Computed values

Calculations on ordered Mg₀.₅Cd₀.₅S₀.₇₅Te₀.₂₅ (11-20) (R3m) (film thickness 10.5 Å) with HSE12 yield an electron affinity (EA) of 3.53 eV.

With r²SCAN, we obtain for Pb₄SnSSe₄ (010) (C2/m) (film thickness 8.5 Å) an electron affinity (EA) of 3.39 eV.

Calculations on ordered In₀.₅Al₀.₅As₀.₂₅Sb₀.₇₅ (010) (P1) (film thickness 4.4 Å) with r²SCAN yield an electron affinity (EA) of 3.62 eV.

With HSE06, we obtain for CaHgBr₂ (11-20) (R-3m) (film thickness 14.5 Å) (remark: doubtful: the result may owe much to the strain of another method's geometry) an electron affinity (EA) of 2.39 eV.